First-principles data

[r2SCAN] TiMgCu2S4 (I-42m, #121): E_f = -1.1 eV/atom
[r2SCAN] FeCoN2 (R3m, #160): E_f = 0.0 eV/atom
[r2SCAN] Ga2InRh (Cmcm, #63): E_f = -0.4 eV/atom
[r2SCAN] Ti3S4 (C2/m): E_f = -1.6 eV/atom
[r2SCAN+rVV10] TlLaTiO4 (P4/nmm): E_f = -3.0 eV/atom
[r2SCAN] Hf3ZrIn2C2 (P3m1): E_f = -0.8 eV/atom
[r2SCAN+rVV10] HfSeS (C2/m): E_f = -1.7 eV/atom
[r2SCAN] Ag2ZnGa2 (Cmc21): E_f = 0.1 eV/atom
[r2SCAN+rVV10] NbI2F2 (Immm, #71): E_f = -1.9 eV/atom
[r2SCAN] Ba12RhPd6 (R-3): E_f = -0.4 eV/atom
[r2SCAN+rVV10] YSn2Bi (P4/mmm): E_f = -0.4 eV/atom
[r2SCAN+U] FeAgK2F6 (R-3, #148): E_f = -2.6 eV/atom
[r2SCAN] Ta2Ca2O7 (P21, #4): E_f = -3.3 eV/atom
[r2SCAN] LaAsO3 (P21/m, #11): E_f = -2.7 eV/atom
[r2SCAN] Pd2Rb3O6 (R-3, #148): E_f = -1.0 eV/atom
[r2SCAN+rVV10] YSiBr (P-3m1, #164): E_f = -1.4 eV/atom
[r2SCAN] InScMnS3 (Pnma, #62): E_f = -1.3 eV/atom
[r2SCAN+rVV10] CsSb2S4 (P-1, #2): E_f = -0.7 eV/atom
[r2SCAN+rVV10] BiZn2K2As (P-6m2, #187): E_f = -0.4 eV/atom
[r2SCAN+rVV10] C19H16BrNO (P21, #4): E_f = 0.0 eV/atom
[r2SCAN] Y5Ru2Zn (I4/mcm): E_f = -0.3 eV/atom
[r2SCAN+U+rVV10] Ti4K4OBr12 (C2/m, #12): E_f = -1.8 eV/atom
[r2SCAN+U] VTmO3 (Pnma, #62): E_f = -3.3 eV/atom
[r2SCAN] AlGaCuMg3Y3 (P-6, #174): E_f = -0.4 eV/atom